Simulation summary

Q: What does SevenNet-l3i5 (machine-learned potential) give for cadmium-site copper (Cu_Cd) (site 4 of 4) in Cd4ZnS4Te (R3m, #160) (1/16 substitution)?
A: The ΔE_sub is 1.17 eV.

Task: estimate the r2SCAN result for lanthanum-site scandium (Sc_La) in lanthanum zirconate pyrochlore (1/8 substitution).
Answer: ΔE_sub 0.73 eV

Task: estimate the PET-OMAD-S (machine-learned potential) result for indium-site silver (Ag_In) (5-fold site) in SrMgIn3 (I-4m2, #119) (1/15 substitution).
Answer: ΔE_sub -0.09 eV

Q: What does PET-OMat-S (machine-learned potential) give for selenium-site arsenic (As_Se) (site 2 of 2) in Pb7S4Se3 (C2/m, #12) (1/9 substitution)?
A: The ΔE_sub is 1.37 eV.